We ran PBEsol+D3 on a (010)-oriented surface of ordered AgTe0.5S1.5 in Cc, monoclinic (11.4 Å film) and found that its electron affinity is 3.66 eV. We ran HSE on a (010) surface slab of dicesium selenide (Cs2Se) (about 10 Å thick, with Rb for the outermost Cs) and found that its ionization energy is 3.42 eV.